First-principles data

LAK on r2SCAN geometries gives an In atom (neighbours O at 2.07, 2.10, 2.14, 2.19 and 2.27 Å; nearest metal Zn at 3.02 Å; 4.21 Å from the defect) at an O vacancy (charge +1; the missing O was bonded to 1 In, 1 Ga and 1 Zn; nearest metals In at 1.8 Å, Ga at 2.2 Å, Zn at 2.2 Å, Zn at 2.8 Å and Ga at 3.0 Å) in a-InGaZnO₄ cooled at a rate of 3 × 10¹² K/s (remark: not checked against measurements; a learned potential made the glass; it may ionize in a larger cell; the isotropic part lacks core polarization; this form is never the stable one in HSE06) a ¹¹⁵In hyperfine tensor average (Axx + Ayy + Azz)/3 of 123 MHz, an A_min(¹¹⁵In) (hyperfine principal value of smallest magnitude) of 122 MHz, a principal hyperfine parameter Aii of ¹¹⁵In (second largest in magnitude) of 122 MHz and a ¹¹⁵In hyperfine coupling tensor principal component (largest in magnitude) of 125 MHz.